Calculated properties

1. triclinic PdPtSe4O10 [#2]: rVV10 average electron effective mass 2.15 m₀
2. Ca2PbF6 [P-3m1]: DFT-PBE average electron effective mass 0.75 m₀
3. monoclinic ordered SnS1.25Se0.75 [#6]: DFT (LDA) (remark: doubtful) average electron effective mass 0.31 m₀
4. Zn4Sn2SiGeN8 [P1]: DFT-PBE average electron effective mass 0.16 m₀
5. cubic BaSrSnTiO6 [#216]: WC average electron effective mass 0.46 m₀
6. hexagonal TiSiC2 [#186]: DFT-PBE average electron effective mass 0.39 m₀
7. Mg2WMoO8 [C2]: DFT-PBE (remark: doubtful) average electron effective mass 5.77 m₀
8. hexagonal BN [#187]: non-SCC DFTB+LJ (tight binding) (remark: doubtful) average electron effective mass 0.82 m₀
9. Mg3Zn2O5 [C2/m]: DFT-PBE average electron effective mass 0.29 m₀
10. rhombohedral ScSbSe2Te [#160], atomically thin sheet, 1-layer-thick film: DFT (LDA) average electron effective mass 0.13 m₀
11. rhombohedral Ag4Al3GaO8 [#166]: WC average electron effective mass 0.43 m₀
12. monoclinic Pb5SnO6 [#6], atomically thin sheet, 1-layer-thick film: rVV10 average electron effective mass 0.49 m₀
13. monoclinic Ca6Ge2SO [#12]: DFT (LDA) average electron effective mass 0.21 m₀
14. Sn2SiGe3N8 [Pm]: DFT-r2SCAN average electron effective mass 0.25 m₀
15. monoclinic In2Ga4P3As3 [#8]: DFT-PBE (remark: doubtful: the gap is so narrow that the bands may be inverted) average electron effective mass 0.03 m₀
16. rhombohedral BiAsSe2Te [#160]: PBE+D3(BJ) average electron effective mass 0.12 m₀
17. SnPtS4 [C2/m], sheet, 4 layers: PBE+D3(BJ) average electron effective mass 0.49 m₀
18. rhombohedral LuTlAsCl [#160]: PBE+D3(BJ) average electron effective mass 0.72 m₀
19. rhombohedral Cd2Zn3S3Se2 [#160]: DFT (LDA) average electron effective mass 0.11 m₀
20. orthorhombic MgGeAsP [#24]: PBE+D3(BJ) average electron effective mass 0.11 m₀
21. BiSbSeTe2, atomically thin sheet: SCAN average electron effective mass 0.10 m₀
22. rhombohedral Cd2HfSnO6 [#146]: AM05 average electron effective mass 0.27 m₀
23. rhombohedral ordered AlAs0.5Sb0.5 [#160]: revTPSS (remark: doubtful) average electron effective mass 0.31 m₀
24. monoclinic Ga2Al3NP4 [#8]: DFT-PBE (remark: doubtful) average electron effective mass 0.19 m₀
25. triclinic Ga2TeS2 [#1]: DFT-PBE average electron effective mass 0.23 m₀
26. Si2GeS6 [C2]: DFT-r2SCAN (remark: doubtful) average electron effective mass 0.65 m₀
27. alpha-PtO2 [#164], atomically thin sheet, 1-layer-thick film: vdW-DF-C09 average electron effective mass 1.35 m₀
28. Sc6InGaAl4N12 [P-1]: DFT-PBE average electron effective mass 0.43 m₀
29. orthorhombic LiAgCl2 [#59]: DFT-r2SCAN average electron effective mass 0.42 m₀
30. tetragonal LaScNb2O8 [#82]: DFT-r2SCAN (remark: doubtful) average electron effective mass 3.80 m₀
31. rhombohedral MgZnSi2O6 [#146]: DFT (LDA) average electron effective mass 0.36 m₀
32. Cs2PbCdBr3Cl3 [Cmmm]: DFT-PBE average electron effective mass 0.35 m₀